First-principles data

the gas-phase abstraction Pt(MeCp)(CH3)3 + NH2 → Pt(MeCp)(CH2)(CH3)2 + NH3 was studied in ωB97X-D3(BJ), where its activation entropy at 298 K and 1 bar (from separated reactants, doublet path) equals -156.8 J/(mol K) and its zero-point contribution to the activation enthalpy (from separated reactants, doublet path) equals -0.4 kJ/mol. Within ωB97X-D3(BJ), the gas-phase protolysis MoF6 + (CH3)3CNH2 → Mo((CH3)3CNH)F5 + HF is found to have an activation entropy at 298 K and 1 bar (from separated reactants, singlet path) of -179.4 J/(mol K) and a zero-point contribution to the activation enthalpy (from separated reactants, singlet path) of 1.5 kJ/mol. Within ωB97X-D3(BJ), the gas-phase formation of Ti(CH3O)I3 and HI from TiI4 and CH3OH by protonolysis is found to have an activation entropy at 298 K and 1 bar (from separated reactants, singlet path) of -130.6 J/(mol K) and a zero-point contribution to the activation enthalpy (from separated reactants, singlet path) of -13.8 kJ/mol. the gas-phase conversion of MoCl5 to Mo(SiH3)Cl4 via silylation by SiH4 with release of HCl was studied in ωB97X-D3(BJ) (ωB97X-V for some structures), where its activation entropy at 298 K and 1 bar (from separated reactants, doublet path) equals -148.6 J/(mol K) and its zero-point contribution to the activation enthalpy (from separated reactants, doublet path) equals -0.9 kJ/mol. the gas-phase reaction HfI4 + C6H5OH → Hf(OC6H5)I3 + HI (second reactant: a molecular model of a phenolic hydroxyl; surface modeled: an oxidised carbon mask, or a resist) was studied in ωB97X-D3(BJ), where its activation entropy at 298 K and 1 bar (from separated reactants, singlet path) equals -154.3 J/(mol K) and its zero-point contribution to the activation enthalpy (from separated reactants, singlet path) equals -15.8 kJ/mol. Within ωB97X-D3(BJ), the exchange reaction SiHCl3(g) + TiCl4(g) → SiCl4(g) + TiHCl3(g) is found to have an activation entropy at 298 K and 1 bar (from separated reactants, singlet path) of -164.8 J/(mol K) and a zero-point contribution to the activation enthalpy (from separated reactants, singlet path) of 2.9 kJ/mol. Within ωB97X-D3(BJ), the gas-phase abstraction Ru(CH2CHCHCH2)(PhEt) + H → Ru(cyclo[C(CH2CH2)CHCHCHCHCH])(CH2CHCHCH2) + H2 (PhEt: ethylbenzene) is found to have an activation entropy at 298 K and 1 bar (from separated reactants, doublet path) of -102.3 J/(mol K) and a zero-point contribution to the activation enthalpy (from separated reactants, doublet path) of -5.9 kJ/mol. the gas-phase oxidative addition RhCl(PF3)2 + CH4 → RhH(CH3)Cl(PF3)2 was studied in ωB97X-D3(BJ), where its activation entropy at 298 K and 1 bar (from separated reactants, singlet path) equals -137.3 J/(mol K) and its zero-point contribution to the activation enthalpy (from separated reactants, singlet path) equals -3.3 kJ/mol. Within ωB97X-D3(BJ), the exchange reaction ZrCl4(g) + SiH2Cl2(g) → ZrHCl3(g) + SiHCl3(g) is found to have an activation entropy at 298 K and 1 bar (from separated reactants, singlet path) of -171.5 J/(mol K) and a zero-point contribution to the activation enthalpy (from separated reactants, singlet path) of 4.0 kJ/mol. Within ωB97X-D3(BJ), SiH(CH3)3 + OH → Si(CH3)3 + H2O (abstraction, gas phase) is found to have an activation entropy at 298 K and 1 bar (from separated reactants, doublet path) of -100.2 J/(mol K) and a zero-point contribution to the activation enthalpy (from separated reactants, doublet path) of 2.3 kJ/mol. the gas-phase reaction MoF6 + cyclo[NHSiH2NHSiH2] → Mo(cyclo[NSiH2NHSiH2])F5 + HF (second reactant: a molecular model of a silazane ring of two Si; surface modeled: silicon nitride) was studied in ωB97X-D3(BJ) (remark: a structure keeps a stray imaginary mode), where its activation entropy at 298 K and 1 bar (from separated reactants, singlet path) equals -169.8 J/(mol K) and its zero-point contribution to the activation enthalpy (from separated reactants, singlet path) equals -0.4 kJ/mol. Within ωB97X-D3(BJ), the gas-phase ligand exchange GeH4 + Al(CH3)3 → GeH3CH3 + AlH(CH3)2 is found to have an activation entropy at 298 K and 1 bar (from separated reactants, singlet path) of -154.4 J/(mol K) and a zero-point contribution to the activation enthalpy (from separated reactants, singlet path) of 11.8 kJ/mol. the gas-phase abstraction Cu(iPr-amd) + OH → Cu(CH3CH(CH2)NC(CH3)NCH(CH3)CH3) + H2O (iPr-amd: N,N'-diisopropylacetamidinate) was studied in ωB97X-D3(BJ), where its activation entropy at 298 K and 1 bar (from separated reactants, doublet path) equals -160.0 J/(mol K) and its zero-point contribution to the activation enthalpy (from separated reactants, doublet path) equals -3.7 kJ/mol. the exchange reaction MoCl5(g) + SiH2Cl2(g) → MoHCl4(g) + SiHCl3(g) was studied in ωB97X-D3(BJ) (ωB97X-V for some structures), where its activation entropy at 298 K and 1 bar (from separated reactants, doublet path) equals -181.1 J/(mol K) and its zero-point contribution to the activation enthalpy (from separated reactants, doublet path) equals 2.8 kJ/mol. Within ωB97X-D3(BJ), the gas-phase reaction MoOCl4 + SiH(OSiH3)3 → MoH(OSi(OSiH3)3)Cl4 (second reactant: a molecular model of a hydride; surface modeled: silica) is found to have an activation entropy at 298 K and 1 bar (from separated reactants, singlet path) of -201.1 J/(mol K) and a zero-point contribution to the activation enthalpy (from separated reactants, singlet path) of 4.6 kJ/mol. Within ωB97X-D3(BJ), the gas-phase reaction Si(CH3)2(N(CH3)2)2 + Si(OH)(OSiH3)3 → Si(CH3)2(N(CH3)2)(OSi(OSiH3)3) + HN(CH3)2 (second reactant: a molecular model of a lone silanol; surface modeled: silica) is found to have an activation entropy at 298 K and 1 bar (from separated reactants, singlet path) of -250.3 J/(mol K) and a zero-point contribution to the activation enthalpy (from separated reactants, singlet path) of 17.2 kJ/mol. the gas-phase ligand exchange ScBr3 + SiH2Cl2 → ScBr2Cl + SiH2BrCl was studied in ωB97X-D3(BJ), where its activation entropy at 298 K and 1 bar (from separated reactants, singlet path) equals -166.5 J/(mol K) and its zero-point contribution to the activation enthalpy (from separated reactants, singlet path) equals 2.6 kJ/mol. the gas-phase oxidative addition RhCp(CO) + CH3CH2I → Rh(C2H5)CpI(CO) was studied in ωB97X-D3(BJ), where its activation entropy at 298 K and 1 bar (from separated reactants, singlet path) equals -180.6 J/(mol K) and its zero-point contribution to the activation enthalpy (from separated reactants, singlet path) equals 1.9 kJ/mol. the gas-phase formation of WF5I and HF from WF6 and HI by protonolysis was studied in ωB97X-D3(BJ), where its activation entropy at 298 K and 1 bar (from separated reactants, singlet path) equals -129.1 J/(mol K) and its zero-point contribution to the activation enthalpy (from separated reactants, singlet path) equals 1.1 kJ/mol. the gas-phase reaction Ru(C2H5)Cp(CO) + SiH3OH → RuH(OSiH3)(C2H5)Cp(CO) (second reactant: a molecular model of a lone silanol, in its smallest model; surface modeled: silica) was studied in ωB97X-D3(BJ), where its activation entropy at 298 K and 1 bar (from separated reactants, singlet path) equals -178.6 J/(mol K) and its zero-point contribution to the activation enthalpy (from separated reactants, singlet path) equals -0.7 kJ/mol. the gas-phase abstraction Zn(C2H5)2 + OH → Zn(CH3CH)(C2H5) + H2O was studied in ωB97X-D3(BJ), where its activation entropy at 298 K and 1 bar (from separated reactants, doublet path) equals -131.7 J/(mol K) and its zero-point contribution to the activation enthalpy (from separated reactants, doublet path) equals -5.8 kJ/mol. Within ωB97X-D3(BJ), the gas-phase reaction Hf(CH3O)(MeCp)2(CH3) + SiH3OH → Hf(OSiH3)(CH3O)(MeCp)2 + CH4 (second reactant: a molecular model of a lone silanol, in its smallest model; surface modeled: silica) is found to have an activation entropy at 298 K and 1 bar (from separated reactants, singlet path) of -208.4 J/(mol K) and a zero-point contribution to the activation enthalpy (from separated reactants, singlet path) of 1.8 kJ/mol. the gas-phase abstraction Ru(CH3)Cp(CO)2 + H → Ru(CH2)Cp(CO)2 + H2 was studied in ωB97X-D3(BJ), where its activation entropy at 298 K and 1 bar (from separated reactants, doublet path) equals -91.9 J/(mol K) and its zero-point contribution to the activation enthalpy (from separated reactants, doublet path) equals -5.5 kJ/mol. the gas-phase addition Nb((CH3)3CN)(N(CH3)2)3 + SiH4 → NbH(SiH3NC(CH3)3)(N(CH3)2)3 was studied in ωB97X-D3(BJ), where its activation entropy at 298 K and 1 bar (from separated reactants, singlet path) equals -168.9 J/(mol K) and its zero-point contribution to the activation enthalpy (from separated reactants, singlet path) equals 11.8 kJ/mol.